Simulation summary

- rutile HfO2: MACE-MPA-0 (machine-learned potential) total-energy difference E − E_C2/m -25.19 meV atom⁻¹
- InTe [R3m, no. 160]: PBE+D3(BJ) total-energy difference E − E_C2/m 2.49 meV atom⁻¹
- ZrHfO4 [I41/a, no. 88]: PBEsol total-energy difference E − E_C2/m -21.77 meV atom⁻¹
- Se [Pbam, no. 55]: MACE-MPA-0 (machine-learned potential) (remark: doubtful: it includes the strain energy of another functional's geometry) total-energy difference E − E_C2/m -24.42 meV atom⁻¹
- NbO2 [Fm-3m, no. 225]: MACE-MPA-0 (machine-learned potential) total-energy difference E − E_C2/m 161.3 meV atom⁻¹
- Si-III: modified Tersoff (force field) total-energy difference E − E_C2/m 89.17 meV atom⁻¹
- simple cubic BiBaO3: LDA (remark: doubtful: it includes the strain energy of another functional's geometry) total-energy difference E − E_C2/m 35.17 meV atom⁻¹
- anatase TiO2 [I41/amd]: PBE (remark: doubtful: it includes the strain energy of another functional's geometry) total-energy difference E − E_C2/m 4.54 meV atom⁻¹
- Pb2SSe [R-3m, no. 166]: PBEsol total-energy difference E − E_C2/m -1.47 meV atom⁻¹
- Ti3NbO8 [P63mc, no. 186]: SevenNet-l3i5 (machine-learned potential) total-energy difference E − E_C2/m 63.66 meV atom⁻¹
- zinc-blende SiGe [F-43m, no. 216]: Tersoff (force field) total-energy difference E − E_C2/m 1.67 meV atom⁻¹
- BiI [Pm-3m, no. 221]: r2SCAN+D3(BJ) (remark: doubtful: it includes the strain energy of another functional's geometry) total-energy difference E − E_C2/m 644.5 meV atom⁻¹
- NbAs2 [C2/m, no. 12], started as C2: r2SCAN (remark: doubtful: it includes the strain energy of another functional's geometry) total-energy difference E − E_C2/m 0.07 meV atom⁻¹
- hexagonal Gd2O3 [P-3m1, no. 164]: PBE (remark: doubtful: it includes the strain energy of another functional's geometry) total-energy difference E − E_C2/m 12.64 meV atom⁻¹
- CoFe [R-3m]: PBE (remark: doubtful: it includes the strain energy of another functional's geometry) total-energy difference E − E_C2/m -79.08 meV atom⁻¹
- L10 FeNi: PET-OMat-S (machine-learned potential) total-energy difference E − E_C2/m -44.49 meV atom⁻¹
- tetradymite-type Sb2SeTe2: PBE+D3(BJ)+SOC (remark: doubtful: it includes the strain energy of another functional's geometry) total-energy difference E − E_C2/m -47.81 meV atom⁻¹
- eta2-CuAl [C2/m, no. 12], started as P-1: EAM (force field) total-energy difference E − E_C2/m 0.00 meV atom⁻¹
- LiAsSe2 [P4/mmm, no. 123]: r2SCAN (remark: doubtful: it includes the strain energy of another functional's geometry) total-energy difference E − E_C2/m 105.5 meV atom⁻¹
- ZrO2 [Pnma, no. 62]: rigid-ion Morse (force field) total-energy difference E − E_C2/m 332.0 meV atom⁻¹